1. YHfIr<sub>2</sub>Al in I-4m2, No. 119: LDA density of states within about 0.2 eV of the Fermi level 0.695 states/eV per atom
2. CaRhP in P63/mmc, on the lattice of CaAuP: HSE06 computed band gap 0.00 eV
3. Zn<sub>5</sub>S<sub>3</sub>SeTe in Imm2, No. 44: LDA (remark: doubtful) hole mass (harmonic mean over directions) 0.458 m_e
4. Mg<sub>2</sub>AgZn<sub>2</sub>Hg in C2/m, No. 12: BEEF-vdW density of states within about 0.4 eV of the Fermi level 0.306 states/eV per atom